Computed values

Within LAK on r²SCAN geometries, an O vacancy (charge +1; the missing O was bonded to 1 Ga and 3 Zn; nearest metals Ga at 2.0 Å, Zn at 2.2 Å, Zn at 2.3 Å, Zn at 2.7 Å and Zn at 3.3 Å) in amorphous Ga-Zn-O with Ga:Zn = 1:2 (remark: not checked against measurements; a learned potential made the glass; this form is never the stable one in HSE06) is found to have an RMS field spread σ_B of the whole In, Ga and H EPR hyperfine pattern about its center of gravity of 94.4 mT, an RMS field spread σ_B of the whole In, Ga and H EPR hyperfine pattern about its center of gravity (largest single-nucleus contribution excluded) of 2.0 mT and a spin participation ratio (as a fraction of a cell of about 160 atoms) of 0.038. Within r2SCAN, an O vacancy holding one H (charge 0; as H on metal; the missing O was bonded to 1 In, 1 Ga and 1 Zn; nearest metals Zn at 1.7 Å, Ga at 1.9 Å, In at 2.8 Å, Ga at 3.2 Å and Zn at 3.7 Å) in low-density amorphous InGaZnO4 (4.75 g/cm³) (remark: not checked against measurements; a learned potential made the glass; it may ionize in a larger cell; this form is never the stable one in HSE06) is found to have an RMS field spread σ_B of the whole In, Ga and H EPR hyperfine pattern about its center of gravity of 442.8 mT, an RMS field spread σ_B of the whole In, Ga and H EPR hyperfine pattern about its center of gravity (largest single-nucleus contribution excluded) of 49.9 mT and a spin participation ratio (as a fraction of a cell of about 170 atoms) of 0.045. Within r2SCAN, interstitial H (charge 0; as H on metal; nearest metals Ga at 1.8 Å, Ga at 1.9 Å, Ga at 2.4 Å, Ga at 2.9 Å and Ga at 3.0 Å) in Ga2O3 in the amorphous state (remark: not checked against measurements; a learned potential made the glass; the structure isn't a minimum in HSE06; this form is never the stable one in HSE06) is found to have an RMS field spread σ_B of the whole In, Ga and H EPR hyperfine pattern about its center of gravity of 16.5 mT, an RMS field spread σ_B of the whole In, Ga and H EPR hyperfine pattern about its center of gravity (largest single-nucleus contribution excluded) of 6.9 mT and a spin participation ratio (as a fraction of a cell of about 180 atoms) of 0.029. An O vacancy holding one H (charge 0; as H on metal; the missing O was bonded to 2 Ga and 1 Zn; nearest metals Ga at 1.7 Å, Ga at 1.8 Å, Zn at 2.0 Å, Ga at 3.5 Å and Zn at 3.6 Å) in amorphous oxide with a metal composition of In:Ga:Zn = 1:3:2 was studied in r2SCAN (remark: not checked against measurements; a learned potential made the glass; this form is never the stable one in HSE06), where its RMS field spread σ_B of the whole In, Ga and H EPR hyperfine pattern about its center of gravity equals 116.5 mT, its RMS field spread σ_B of the whole In, Ga and H EPR hyperfine pattern about its center of gravity (largest single-nucleus contribution excluded) equals 10.0 mT and its spin participation ratio (as a fraction of a cell of about 170 atoms) equals 0.026. An O vacancy (charge +1; the missing O was bonded to 2 Ga and 1 Zn; nearest metals Ga at 1.7 Å, Ga at 1.8 Å, Zn at 2.6 Å, Zn at 3.2 Å and Ga at 3.3 Å) in amorphous oxide with a metal composition of In:Ga:Zn = 1:3:6 was studied in HSE06 on r²SCAN geometries (remark: not checked against measurements; a learned potential made the glass; this form is never the stable one in HSE06), where its RMS field spread σ_B of the whole In, Ga and H EPR hyperfine pattern about its center of gravity equals 44.7 mT, its RMS field spread σ_B of the whole In, Ga and H EPR hyperfine pattern about its center of gravity (largest single-nucleus contribution excluded) equals 29.1 mT and its spin participation ratio (as a fraction of a cell of about 150 atoms) equals 0.050. An O vacancy holding one H (charge 0; as H on metal; the missing O was bonded to 2 In, 1 Ga and 1 Zn; nearest metals Zn at 2.0 Å, In at 2.3 Å, In at 2.3 Å, Ga at 2.3 Å and Ga at 3.3 Å) in amorphous oxide with a metal composition of In:Ga:Zn = 4:1:1 was studied in HSE06 on r²SCAN geometries (remark: not checked against measurements; a learned potential made the glass; it may ionize in a larger cell; this form is never the stable one in HSE06), where its RMS field spread σ_B of the whole In, Ga and H EPR hyperfine pattern about its center of gravity equals 124.8 mT, its RMS field spread σ_B of the whole In, Ga and H EPR hyperfine pattern about its center of gravity (largest single-nucleus contribution excluded) equals 45.9 mT and its spin participation ratio (as a fraction of a cell of about 170 atoms) equals 0.055. Within LAK on r²SCAN geometries, an O vacancy (charge +1; the missing O was bonded to 2 In, 1 Ga and 1 Zn; nearest metals In at 1.9 Å, Zn at 2.2 Å, In at 2.4 Å, Ga at 2.6 Å and Ga at 3.7 Å) in amorphous oxide with a metal composition of In:Ga:Zn = 2:3:1 (remark: not checked against measurements; a learned potential made the glass; it may ionize in a larger cell; this form is never the stable one in HSE06) is found to have an RMS field spread σ_B of the whole In, Ga and H EPR hyperfine pattern about its center of gravity of 622.9 mT, an RMS field spread σ_B of the whole In, Ga and H EPR hyperfine pattern about its center of gravity (largest single-nucleus contribution excluded) of 13.7 mT and a spin participation ratio (as a fraction of a cell of about 170 atoms) of 0.031. Within r2SCAN, an O vacancy (charge +1; the missing O was bonded to 2 In and 2 Zn; nearest metals In at 2.0 Å, Zn at 2.1 Å, In at 2.5 Å, Zn at 2.6 Å and Zn at 3.4 Å) in amorphous In-Zn oxide (In:Zn = 1:5) (remark: not checked against measurements; a learned potential made the glass; it may ionize in a larger cell; this form is never the stable one in HSE06) is found to have an RMS field spread σ_B of the whole In, Ga and H EPR hyperfine pattern about its center of gravity of 391.9 mT, an RMS field spread σ_B of the whole In, Ga and H EPR hyperfine pattern about its center of gravity (largest single-nucleus contribution excluded) of 17.7 mT and a spin participation ratio (as a fraction of a cell of about 150 atoms) of 0.057. An O vacancy (charge +1; the missing O was bonded to 2 In and 1 Ga; nearest metals In at 2.1 Å, In at 2.3 Å, Ga at 3.3 Å, In at 3.4 Å and In at 3.6 Å) in amorphous In-Ga oxide (In:Ga = 1:1) was studied in r2SCAN (remark: not checked against measurements; a learned potential made the glass; it may ionize in a larger cell; this form is never the stable one in HSE06), where its RMS field spread σ_B of the whole In, Ga and H EPR hyperfine pattern about its center of gravity equals 480.0 mT, its RMS field spread σ_B of the whole In, Ga and H EPR hyperfine pattern about its center of gravity (largest single-nucleus contribution excluded) equals 60.0 mT and its spin participation ratio (as a fraction of a cell of about 180 atoms) equals 0.041. Within LAK on r²SCAN geometries, an O vacancy holding one H (charge 0; as H on metal; the missing O was bonded to 1 Ga and 3 Zn; nearest metals Ga at 1.9 Å, Zn at 2.4 Å, Zn at 2.6 Å, Ga at 2.8 Å and Zn at 2.9 Å) in amorphous Ga-Zn-O with Ga:Zn = 1:1 (remark: not checked against measurements; a learned potential made the glass; this form is never the stable one in HSE06) is found to have an RMS field spread σ_B of the whole In, Ga and H EPR hyperfine pattern about its center of gravity of 2.5 mT, an RMS field spread σ_B of the whole In, Ga and H EPR hyperfine pattern about its center of gravity (largest single-nucleus contribution excluded) of 1.1 mT and a spin participation ratio (as a fraction of a cell of about 160 atoms) of 0.050. An O vacancy holding one H (charge 0; as H on metal; the missing O was bonded to 2 Ga and 1 Zn; nearest metals Ga at 1.6 Å, Ga at 1.8 Å, Zn at 2.1 Å, Ga at 3.2 Å and Ga at 3.3 Å) in amorphous Ga-Zn-O with Ga:Zn = 2:1 was studied in HSE06 on r²SCAN geometries (remark: not checked against measurements; a learned potential made the glass; this form is never the stable one in HSE06), where its RMS field spread σ_B of the whole In, Ga and H EPR hyperfine pattern about its center of gravity equals 53.4 mT, its RMS field spread σ_B of the whole In, Ga and H EPR hyperfine pattern about its center of gravity (largest single-nucleus contribution excluded) equals 32.3 mT and its spin participation ratio (as a fraction of a cell of about 170 atoms) equals 0.043. Within LAK on r²SCAN geometries, an O vacancy holding one H (charge 0; as H on metal; the missing O was bonded to 3 Ga; nearest metals Ga at 1.6 Å, Ga at 1.8 Å, Ga at 2.0 Å, Ga at 3.5 Å and Ga at 3.5 Å) in amorphous Ga-Zn oxide (Ga:Zn = 5:1) (remark: not checked against measurements; a learned potential made the glass; the structure isn't a minimum in HSE06; this form is never the stable one in HSE06) is found to have an RMS field spread σ_B of the whole In, Ga and H EPR hyperfine pattern about its center of gravity of 63.3 mT, an RMS field spread σ_B of the whole In, Ga and H EPR hyperfine pattern about its center of gravity (largest single-nucleus contribution excluded) of 18.0 mT and a spin participation ratio (as a fraction of a cell of about 170 atoms) of 0.043. Within HSE06 on r²SCAN geometries, interstitial H (charge 0; as H on metal; nearest metals Zn at 1.7 Å, In at 2.1 Å, In at 2.5 Å, Zn at 2.9 Å and Zn at 3.0 Å) in amorphous In-Zn-O with In:Zn = 1:2 (remark: not checked against measurements; a learned potential made the glass; the structure isn't a minimum in HSE06; this form is never the stable one in HSE06) is found to have an RMS field spread σ_B of the whole In, Ga and H EPR hyperfine pattern about its center of gravity of 25.2 mT, an RMS field spread σ_B of the whole In, Ga and H EPR hyperfine pattern about its center of gravity (largest single-nucleus contribution excluded) of 16.7 mT and a spin participation ratio (as a fraction of a cell of about 160 atoms) of 0.044. Within r2SCAN, interstitial H (charge 0; as H on metal; nearest metals Zn at 1.7 Å, Zn at 1.7 Å, Ga at 2.9 Å, Zn at 3.0 Å and Zn at 3.1 Å) in amorphous Ga-Zn-O with Ga:Zn = 1:5 (remark: not checked against measurements; a learned potential made the glass; the structure isn't a minimum in HSE06; this form is never the stable one in HSE06) is found to have an RMS field spread σ_B of the whole In, Ga and H EPR hyperfine pattern about its center of gravity of 6.6 mT, an RMS field spread σ_B of the whole In, Ga and H EPR hyperfine pattern about its center of gravity (largest single-nucleus contribution excluded) of 0.8 mT and a spin participation ratio (as a fraction of a cell of about 150 atoms) of 0.089. An O vacancy (charge +1; the missing O was bonded to 2 In and 2 Zn; nearest metals Zn at 1.8 Å, In at 2.2 Å, In at 2.5 Å, Zn at 2.6 Å and Ga at 3.3 Å) in amorphous oxide with a metal composition of In:Ga:Zn = 1:1:2 was studied in HSE06 on r²SCAN geometries (remark: not checked against measurements; a learned potential made the glass; this form is never the stable one in HSE06), where its RMS field spread σ_B of the whole In, Ga and H EPR hyperfine pattern about its center of gravity equals 151.0 mT, its RMS field spread σ_B of the whole In, Ga and H EPR hyperfine pattern about its center of gravity (largest single-nucleus contribution excluded) equals 46.0 mT and its spin participation ratio (as a fraction of a cell of about 160 atoms) equals 0.069. Within r2SCAN, an O vacancy (charge +1; the missing O was bonded to 2 In and 2 Zn; nearest metals Zn at 1.8 Å, Zn at 1.9 Å, In at 2.2 Å, In at 2.6 Å and Ga at 3.3 Å) in amorphous In-Ga-Zn oxide (In:Ga:Zn = 2:1:2) (remark: not checked against measurements; a learned potential made the glass; it may ionize in a larger cell; this form is never the stable one in HSE06) is found to have an RMS field spread σ_B of the whole In, Ga and H EPR hyperfine pattern about its center of gravity of 31.0 mT, an RMS field spread σ_B of the whole In, Ga and H EPR hyperfine pattern about its center of gravity (largest single-nucleus contribution excluded) of 11.6 mT and a spin participation ratio (as a fraction of a cell of about 160 atoms) of 0.081.